r2SCAN shifted to the HSE06 gap with spin–orbit coupling run on WMoSe4 (space group P-6m2) finished: index of refraction at 589 nm for light polarized perpendicular to the c-axis = 4.69, real part of the refractive index for E ∥ c at 589 nm = 3.34
r2SCAN shifted to the HSE06 gap run on KCuUS4 (space group P-1) finished: index of refraction at 29° to the b-axis for a wavelength of 589 nm = 2.77, n(589 nm) at 10° from c = 3.56, index of refraction at 589 nm along a principal axis tilted 11° from a = 3.72
r2SCAN+rVV10 shifted to the HSE06 gap run on Rb2Li2CeSe4 (space group No. 12) finished: n(589 nm) nearly ⊥ ab = 2.38, index of refraction at 589 nm along a principal axis tilted 9° from a = 2.70, index of refraction along b at a wavelength of 589 nm = 2.77
r2SCAN shifted to the HSE06 gap run on RbVO2(IO3)2 (space group No. 2) finished: index of refraction at 589 nm along a principal axis tilted 42° from a = 1.93, n(589 nm) at 46° from c = 2.04, index of refraction at 3° to the b-axis for a wavelength of 589 nm = 2.05
r2SCAN+rVV10 shifted to the HSE06 gap run on K2SeI2Br4 (space group I4/m) finished: index of refraction at 589 nm for light polarized perpendicular to the c-axis = 2.66, real part of the refractive index for E ∥ c at 589 nm = 3.40
r2SCAN shifted to the HSE06 gap run on Y4MnS7 (space group Cm) finished: n(589 nm, E ⊥ ab) = 2.64, index of refraction at 589 nm along a principal axis tilted 4° from a = 2.68, index of refraction at 4° to the b-axis for a wavelength of 589 nm = 2.71
r2SCAN+rVV10 shifted to the HSE06 gap run on Tl3TbEr2Se6 (space group No. 12) finished: n_a(589 nm) = 2.94, index of refraction along b at a wavelength of 589 nm = 2.94, n(589 nm, E ⊥ ab) = 3.08
r2SCAN+U shifted to the HSE06 gap run on copper(II) ferrite (CuFe2O4) (space group No. 91) finished: index of refraction at 589 nm for light polarized perpendicular to the c-axis = 2.27, real part of the refractive index for E ∥ c at 589 nm = 2.11
r2SCAN+rVV10 shifted to the HSE06 gap run on CuScSb2S5 (space group No. 36) finished: n_a(589 nm) = 3.58, index of refraction along b at a wavelength of 589 nm = 3.31, real part of the refractive index for E ∥ c at 589 nm = 3.43
r2SCAN shifted to the HSE06 gap run on Ba2H3I (space group No. 164) finished: index of refraction at 589 nm for light polarized perpendicular to the c-axis = 2.12, real part of the refractive index for E ∥ c at 589 nm = 2.08
r2SCAN shifted to the HSE06 gap run on CaInAlS4 (space group No. 63) finished: n_a(589 nm) = 2.18, index of refraction along b at a wavelength of 589 nm = 2.29, real part of the refractive index for E ∥ c at 589 nm = 2.30
r2SCAN shifted to the HSE06 gap run on olivine-type Mg2GeSe4 finished: n_a(589 nm) = 2.58, index of refraction along b at a wavelength of 589 nm = 2.55, real part of the refractive index for E ∥ c at 589 nm = 2.73